Computed values

- (110) Mg2GaPN4 surface (Pmn2_1): r2SCAN+rVV10 χ (semilocal DFT) 1.38 eV, ionization potential (semilocal DFT) 4.51 eV